ordered W0.875Mo0.125N [P2], neutral tungsten vacancy (V(W)) (site 3 of 4), 32-atom cell; optB88-vdW; density of states within about 0.4 eV of the Fermi level 0.447 states/eV per atom
Ru2PtAl3 [Cmmm]; DFT (PBEsol); density of states within about 0.4 eV of the Fermi level 0.368 states/eV per atom
YbCu4Cd [F-43m], neutral Cd vacancy, 24-atom cell; r2SCAN meta-GGA (remark: doubtful); density of states within about 0.4 eV of the Fermi level 2.118 states/eV per atom
Ag2NiO2 [R-3m], substitutional nitrogen on the oxygen site (N(O)), 12.5% N; DFT (PBEsol); density of states within about 0.4 eV of the Fermi level 0.407 states/eV per atom; spin polarisation near the Fermi level 17.31 %; largest spin moment on one atom 0.616 μB